Calculated properties

PBEsol predicts that Sn2InFe3 (Cmmm, No. 65) (remark: not the ground state) has a B_0 of 120 GPa. PBEsol predicts that a (010) slab of Ga3InN3As (Cm, No. 8) (8.7 Å film) has a theoretical minimum direct energy gap of 0.226 eV. MACE-MPA-0 (machine-learned potential) predicts that Ti2Sn3Se10 (C2/m) (remark: doubtful: it includes the strain energy of another functional's geometry) has a ΔE_f of -0.60 eV per atom. PET-OMAD-S (machine-learned potential) predicts that a (100) slab of GaCu2BaS4 (I-42m, No. 121) (12.7 Å film) has a surface energy σ of 0.36 J/m2. DD-RSH-CAM gives vacancy-ordered double perovskite rubidium hexabromotitanate(IV) a theoretical width of the largest electronic gap close to E_F of 4.177 eV and a theoretical energy gap between occupied and unoccupied states of 4.177 eV. MACE-MPA-0 (machine-learned potential) predicts that La2Pd6P (R-3m) has a B_0 of 113 GPa. HSEsol gives a (10-10) film of Hf6ZnSn2 (about 13 Å thick (on the ordered crystal's own axes)) a theoretical band gap of 0.00 eV. OFR2 gives the (100) surface of HfGaAl (P4/nmm) (9.6 Å film) (remark: doubtful: it includes the strain energy of another functional's geometry) a surface energy σ of 1.78 J/m2. PET-MAD-S 1.6 (machine-learned potential) gives In4Rh (P4/mmm, No. 123) a lowest zone-centre optic mode frequency (negative when imaginary) of 48.61 cm-1. r2SCAN+rVV10 gives a neutral W antisite on the Se site (site 3 of 7) in ordered WReS0.5Se3.5 (P1, No. 1) (24-atom cell) (remark: doubtful: the cells may differ in a second way, such as a distortion that only some of them made, so their differences needn't come from the stated change) an electronic density of states near the Fermi level (within about 0.4 eV) of 0.370 states/eV per atom. PBEsol predicts that a (110) slab of AlLa5Mg4 (P4/mmm, No. 123) (5.5 Å film) has a surface energy σ of 0.92 J/m2. HSE06 predicts that the neutral Ge vacancy in WVGeSi3 (Amm2, No. 38) (36-atom cell, from the pure elements) (remark: doubtful: it includes the strain energy of another functional's geometry) has a formation energy of 2.79 eV.